r²SCAN on HSE06 geometries run on monoclinic zirconia in P2_1/c, substitutional Sc impurity at the Zr site, charge 0, spin 1/2, about C1 symmetry, nucleus: Sc with 7 O at 2.06 to 2.35 Å, part of the defect, 2.2 Å from the atom with the most spin (remark: transition-metal guests' couplings missed their lab check; a lower, rearranged state exists) finished: isotropic ⁴⁵Sc hyperfine coupling constant A_iso = -14.1 MHz, (A∥ − a_iso)/2 for the ⁴⁵Sc nucleus = -0.29 MHz